{"formula": "BaSrTi2O6", "sg": "Fm-3m, #225", "xc": "MACE-MPA-0 (machine-learned potential)", "remark": "doubtful: the cell and its end members may not have kept one structure", "energy relative to the composition-weighted average of SrTiO3 and BaTiO3 in their I4/mcm forms [meV/atom]": 6.663}